Computed values

LAK gives RhP3 in Im-3 (r2SCAN structure) (remark: its Fermi surface is small, so slight doping could change this greatly) a ρ₀ × λ, isotropic constant electron mean free path of 460 ×10⁻¹⁶ Ω m².